First-principles data

Gd3Zn11 (space group Immm), (101) surface; DFT-r2SCAN; work function: 3.9 eV
Ti₂TaGe₂ (space group #127), (211) surface plane; DFT-r2SCAN; work function: 4.2 eV
Cu₃TiSe₄ (space group #215), (110) surface plane; DFT-r2SCAN; work function: 5.8 eV
Mg₂Zn₁₁ (space group #200), (221) surface plane; DFT-r2SCAN; work function: 4.2 eV
La₃Ga (space group #221), (211) surface plane; DFT-r2SCAN; work function: 2.9 eV
HoRuSi₂ (space group #11), (101̄) surface plane; DFT-r2SCAN; work function: 3.4 eV
Zr2MnFe3 (space group R-3m), (21-31) surface; DFT-r2SCAN; work function: 3.6 eV
Zr₈Sn₄CN₃ (space group #164), (101̄0) surface plane; DFT-r2SCAN; work function: 3.4 eV
LiPd (space group #187), (112̄2) surface plane; DFT-r2SCAN; work function: 3.6 eV
Hf₂Zr₃N₄ (space group #164), (101̄3) surface plane; DFT-r2SCAN; work function: 2.8 eV
Mo₃N₂ (space group #71), (150) surface plane; r2SCAN+rVV10; work function: 3.9 eV
CoGaGe (space group #11), (001) surface plane, treated as non-magnetic; DFT-r2SCAN; work function: 4.1 eV
Zr₂Ge (space group #140), (112) surface plane; DFT-r2SCAN; work function: 3.5 eV
AgSb₂Te₄ (space group #166), (0001) surface plane; r2SCAN+rVV10; work function: 4.9 eV
Fe₂Si (space group #164), (0001) surface plane; DFT-r2SCAN; work function: 4.1 eV
Sc₅Sn₃ (space group #193), (101̄2) surface plane; DFT-r2SCAN; work function: 3.9 eV
D019 Co3Pt (space group P63/mmc), (10-11) surface; DFT-r2SCAN; work function: 4.5 eV
Mn₅SiB₂ (space group #140), (102) surface plane; DFT-r2SCAN; work function: 4.4 eV
AgSn₂Se₃ (space group #12), (131) surface plane; r2SCAN+rVV10; work function: 4.6 eV
ZrTaN (space group #129), (110) surface plane; DFT-r2SCAN; work function: 3.8 eV
Hf₂CoAs (space group #11), (012) surface plane; DFT-r2SCAN; work function: 3.9 eV
B2 CaCd, (321) surface plane; DFT-r2SCAN; work function: 3.0 eV
L10 NiCu, (101) surface plane; DFT-r2SCAN; work function: 4.9 eV
Y₆GaSe₂S₃ (space group #12), (101̄) surface plane; r2SCAN+rVV10; work function: 2.8 eV
Ti4SiN2 (space group P63/mmc), (10-10) surface; DFT-r2SCAN; work function: 3.6 eV
MgTi₂N₃ (space group #62), (010) surface plane; DFT-r2SCAN; work function: 3.0 eV
VZnAl₂ (space group #123), (111) surface plane; DFT-r2SCAN; work function: 4.5 eV
Gd₂Co₂Al (space group #71), (001) surface plane; DFT-r2SCAN; work function: 2.2 eV
Mg (space group #213), (210) surface plane; r2SCAN+rVV10; work function: 3.7 eV; vs experiment: Mg (P63/mmc): work function = 3.69 eV (photoelectric effect)
ErWC₂ (space group #62), (102) surface plane; DFT-r2SCAN; work function: 3.4 eV
Ni₅Cu₆ (space group #12), (511̄) surface plane; DFT-r2SCAN; work function: 4.9 eV
TiTa₄W₃ (space group #47), (112) surface plane; DFT-r2SCAN; work function: 4.8 eV